Calculated properties

r2SCAN meta-GGA run on HgCdS2 [R3m] finished: calculated band-gap energy = 0.5 eV
GGA-PBEsol run on SnGe5SeTe5 [Cm] finished: calculated band-gap energy = 0.4 eV
AM05 run on Fe2S3N [Pm] finished: calculated band-gap energy = 0.0 eV
r2SCAN meta-GGA run on Li6TeO6 [R-3] finished: calculated band-gap energy = 3.9 eV
HSE06 hybrid DFT run on alpha-NiMoO4, +0.8% biaxial strain parallel to (100) finished: calculated band-gap energy = 4.2 eV [measured: unstrained NiMoO4 (C2/m): optical gap = 2.81 eV (powder, UV-Vis diffuse reflectance)]
vdW-DF-cx run on Mn2RuZnC [P4/mmm] (remark: not the ground state) finished: calculated band-gap energy = 0.0 eV
HSE06+D3 run on HfZrPdS6 [P1] finished: calculated band-gap energy = 1.6 eV
GGA-PBEsol run on ordered Ba1.5Sr0.5FeO3 [C2] finished: calculated band-gap energy = 0.0 eV
GGA-PBEsol run on SrY4Se5 [R-3m] finished: calculated band-gap energy = 0.0 eV
TM run on YPdTl [P-62m] finished: calculated band-gap energy = 0.0 eV
HSE12s run on Y2Si2O7 [Fd-3m], -1% uniaxial strain along [110] finished: calculated band-gap energy = 7.0 eV
HSE06 hybrid DFT run on MoW2Se3Te3 [P3m1], at 1 GPa finished: calculated band-gap energy = 0.0 eV
r²SCAN+rVV10 run on C10H7P3 [P-1] finished: calculated band-gap energy = 1.8 eV
HSE06 hybrid DFT run on AlAsSSe3 [P1] finished: calculated band-gap energy = 2.0 eV
HISS run on Pt3Cu2 [R-3m], at 10 GPa finished: calculated band-gap energy = 0.0 eV
PBE0@PBE run on Ge2N2O [Cmc21], uniaxially strained by -2% along [010] finished: calculated band-gap energy = 5.0 eV
HISS run on MnFe3C4 [Pmm2] finished: calculated band-gap energy = 0.0 eV
HSE06 hybrid DFT run on Cd3HgSe4 [Amm2] finished: calculated band-gap energy = 1.0 eV
HSE06+D3 run on Kr [Fm-3m], +3% biaxial strain in the (111) plane finished: calculated band-gap energy = 8.6 eV [measured: unstrained Kr (solid, Fm-3m): band gap = 11.7 eV]
HSE06 hybrid DFT run on ordered NbMo0.5W0.5O5 [P-4m2] finished: calculated band-gap energy = 0.0 eV
sX-LDA run on W2MoSe6 [P-6m2], -1.5% biaxial strain parallel to (0001) finished: calculated band-gap energy = 1.3 eV
HSE06+D3(BJ) run on C24H12Cl4N4O2S8 [P-1], at 1 GPa finished: calculated band-gap energy = 0.0 eV
BLYP run on Li2YScTe4 [Cmmm] finished: calculated band-gap energy = 0.0 eV
r²SCAN-L run on Zr4B3C [Pm-3m] finished: calculated band-gap energy = 0.0 eV